First-principles data

CaAuSn (Imm2, no. 44); r²SCAN; modulus of rigidity 33.9 GPa; Young's modulus of elasticity 86 GPa
Zn4GaAsS4 (I-4); r²SCAN; modulus of rigidity 35 GPa; Young's modulus of elasticity 91 GPa
HfFe$_4$P$_{12}$ (Im-3, no. 204); r²SCAN; modulus of rigidity 134 GPa; Young's modulus of elasticity 319 GPa
HfNiGa (Pnma, no. 62); r²SCAN; modulus of rigidity 68.9 GPa; Young's modulus of elasticity 181 GPa
LaGdAu (I4mm, no. 107); r²SCAN; modulus of rigidity 24 GPa; Young's modulus of elasticity 63 GPa
LaRhO3 (Pnma); r²SCAN; modulus of rigidity 63 GPa; Young's modulus of elasticity 171 GPa
HfTi$_2$Mo$_2$ (R-3m, no. 166); PBE; modulus of rigidity 57 GPa; Young's modulus of elasticity 152 GPa
NaIrPdZn$_3$ (P-6m2, no. 187); r²SCAN; modulus of rigidity 41 GPa; Young's modulus of elasticity 108 GPa